DFT results

[r2SCAN meta-GGA] rhombohedral K2SnN6H12 (R-3, rhombohedral): energy above hull = 0.0 meV/atom, cohesive energy = 3.30 eV/atom, density = 2.11 g/cm³, formation energy with spin-orbit coupling = -0.362 eV/atom [lab value: K2SnN6H12 (R-3m): density = 2.15 g/cm³ (powder)]
[r2SCAN+rVV10 shifted to the HSE06 gap] BaZnS2 (Pnma): refractive index at long wavelengths = 2.20, electronic permittivity = 4.86, refractive index at 589 nm = 2.29, birefringence at long wavelengths = 0.040, birefringence at 589 nm = 0.049, Abbe number = 19